Formula	Symmetry	Case	Method	Largest principal value of the r2SCAN BTE lattice thermal conductivity tensor at 300 K [W m-1 K-1]	Average lattice thermal conductivity κL at 300 K without isotope scattering (Boltzmann transport equation, r2SCAN) [W m-1 K-1]	Four-phonon (4ph) share of scattering among the phonons responsible for heat transport at 300 K from the Peierls–Boltzmann equation in r2SCAN [%]	Phonon MFP at 50% of cumulative κL at 300 K from the Boltzmann transport equation with r2SCAN [nm]	κL along a at 300 K (BTE, r2SCAN) [W m-1 K-1]	BTE-calculated b-direction phonon thermal conductivity κph at 300 K in r2SCAN [W m-1 K-1]
ZnBe2O3	Cmc21, orthorhombic	temperature: 300	r2SCAN meta-GGA	34.70	33.58	3.9	302.4	29.80	32.34